Simulation summary

* La₂Cu₂Cl (P-6m2): r²SCAN net moment 0.00 μB per atom
* NaAlTe₂ (Fdd2): r2SCAN+rVV10 net moment 0.00 μB per atom
* ZnC₄O₄ (I-4): r2SCAN+rVV10 net moment 0.00 μB per atom
* VGaAl2 (I4/mmm): r²SCAN net moment 0.00 μB per atom
* Sc₄O₄(OH)₃F (Cm): r²SCAN net moment 0.00 μB per atom
* NbVO₂(PO₄)₂ (P4/n): r2SCAN+rVV10 net moment 0.00 μB per atom
* YRhTe (P6₃mc): optB86b-vdW net moment 0.00 μB per atom
* TlReO₄ (Cmc2₁): r²SCAN net moment 0.00 μB per atom
* Pb2CdTeO6 (R-3): HSE06 net moment 0.00 μB per atom
* (HF)3(NF3) (P21): r2SCAN+rVV10 net moment 0.00 μB per atom
* Li₂GeO₃ (Cmc2₁): r²SCAN net moment 0.00 μB per atom
* LiScSe2 (Fd-3m): r2SCAN+rVV10 net moment 0.00 μB per atom
* monoclinic HfO₂: r²SCAN net moment 0.00 μB per atom
* Ho2Ge2O7 (Fd-3m): r²SCAN (remark: 4f moments left out) net moment 0.00 μB per atom
* AlTiO₃I (R-3): r²SCAN net moment 0.00 μB per atom
* Zr₃Fe₈Sn (P-4m2): r²SCAN net moment 1.31 μB per atom
* La2SbBr2 (P-3m1): r2SCAN+rVV10 net moment 0.00 μB per atom
* ordered Cd₀.₅Zn₀.₅As₂ (F222): r2SCAN+rVV10 net moment 0.00 μB per atom
* Rb4WO5 (C2): r²SCAN net moment 0.00 μB per atom
* SnNbSe₂ (P6₃/mmc): r2SCAN+rVV10 net moment 0.00 μB per atom
* rhombohedral BaCN₂: r2SCAN+rVV10 net moment 0.00 μB per atom
* MoTeS (P6₃mc): HSE06+D3 net moment 0.00 μB per atom
* Cs2LiH3 (P4/mmm): r²SCAN net moment 0.00 μB per atom
* CdBr₂·H₂O (Pnma): r2SCAN+rVV10 net moment 0.00 μB per atom